When Ba₂HfZrO₆ (P4/mmm, tetragonal) is calculated with r²SCAN, the theoretical bandgap is 3.85 eV. As measured, unstrained Ta (Im-3m) has a band gap of 0 eV (a metal, no gap). We ran r²SCAN on alpha-elemental tantalum ((001)-plane biaxial strain: +2%, cell clamped out of plane) and found that its theoretical bandgap is 0.00 eV. We ran HSE06@PBE on CsRbPb₂Sn₂O₇ (P3, trigonal) and found that its theoretical bandgap is 3.91 eV. When LaYAl₂O₆ (I4̄2m, tetragonal) is calculated with PBE, the theoretical bandgap is 3.63 eV. We ran PBE on FeB-type YPt (Pnma, orthorhombic) (uniaxial strain ∥ [001]: +1.2%) and found that its theoretical bandgap is 0.00 eV. When HfGeSiN₄ (Cm, monoclinic) is calculated with PBE0@PBE, the theoretical bandgap is 2.26 eV. When MgGe₂O₅ (P1̄, triclinic) is calculated with HSE06@PBE, the theoretical bandgap is 4.56 eV. When CoCu (R3̄m, rhombohedral) (uniaxial strain ∥ [112̄0]: +0.75%) is calculated with PBE, the theoretical bandgap is 0.00 eV. We ran PBE0@PBE on calcium yttrium aluminate (I4mm, tetragonal) and found that its theoretical bandgap is 6.15 eV. When CrFeZnTl (P4mm, tetragonal) is calculated with PBE (remark: not the ground state), the theoretical bandgap is 0.00 eV. We ran r²SCAN on ScVH₂ (Pmmm, orthorhombic) (lattice fixed to that of ScNbH₂) and found that its theoretical bandgap is 0.00 eV. When Ga₄Se₃S (P3m1, trigonal) is calculated with HSE06@PBE, the theoretical bandgap is 1.63 eV. When BaLaBiCl₈ (C2, monoclinic) (uniaxial strain ∥ [010]: +1%) is calculated with PBEsol, the theoretical bandgap is 3.11 eV. When RbGeBrI₂ (Cm, monoclinic) is calculated with PBEsol0, the theoretical bandgap is 1.91 eV. We ran r²SCAN on Ta₃Nb₃Sn₂ (Pmm2, orthorhombic) and found that its theoretical bandgap is 0.00 eV. When Ba₄AlFeNb₂O₁₂ (Amm2, orthorhombic) (uniaxial strain ∥ [010]: +3%) is calculated with HSE06, the theoretical bandgap is 1.80 eV. We ran PBE+D3(BJ) on Ge₅SiN₈ (R3̄m, rhombohedral) and found that its theoretical bandgap is 2.07 eV. We ran PBE on CdHgSTe (P2, monoclinic) ((100)-plane biaxial strain: +3%) and found that its theoretical bandgap is 0.43 eV. We ran HSE03 on a sheet of In3SbSe6 (on the lattice of Bi3SbSe6) and found that its theoretical bandgap is 0.88 eV. We ran LDA on Hf2TiCN2 (Imm2) and found that its theoretical bandgap is 0.00 eV. Experiment gives CdO (Fm-3m) an optical gap of 2.2 eV. When wurtzite cadmium monoxide (P6₃mc, hexagonal) is calculated with B3LYP, the theoretical bandgap is 1.46 eV. Experimentally, Ga0.5In0.5As (alloy, F-43m) has a band gap of 0.72 eV (polycrystal, 300 K, direct, n = 5e16 to 2.5e18 cm-3, photoconductivity). We ran HSE06 on CuAu-I ordered InGaAs₂ (P4̄m2, tetragonal) and found that its theoretical bandgap is 0.89 eV. When Ba₂LaNbO₆ (C2/m, monoclinic) ((001)-plane biaxial strain: -1.2%) is calculated with PBE, the theoretical bandgap is 3.02 eV. We ran HSE06@PBE on Mg₆Zn₂Te₇Se (Imm2, orthorhombic) ((001)-plane biaxial strain: -2.25%, cell clamped out of plane) and found that its theoretical bandgap is 0.99 eV. When a sheet of TiSSe is calculated with vdW-DF-C09, the theoretical bandgap is 0.00 eV. When ZrTiS₄ (P4̄m2, tetragonal) is calculated with SCAN, the theoretical bandgap is 0.51 eV. When a sheet of Hf₂S₂SeTe is calculated with PBE, the theoretical bandgap is 0.00 eV. When VNbC₂ (P6̄m2, hexagonal) (10 GPa) is calculated with r²SCAN, the theoretical bandgap is 0.00 eV. When a sheet of tungsten(IV) telluride is calculated with PBEsol, the theoretical bandgap is 1.20 eV. As measured, RbC8 (Fddd) at ambient pressure has a band gap of 0 eV (a metal, no gap). We ran PBE+D3(BJ) on rubidium-intercalated graphite (RbC₈) (16 GPa) and found that its theoretical bandgap is 0.00 eV. We ran PBE0@PBE on WMo₂S₆ (Cm, monoclinic) ((001)-plane biaxial strain: +3%) and found that its theoretical bandgap is 1.50 eV. Experiment gives Ta2O5 (phase not stated) a band gap of 4.2 eV (300 K). We ran HSE06@PBE on ditantalum pentoxide (Cmmm, orthorhombic) and found that its theoretical bandgap is 3.97 eV.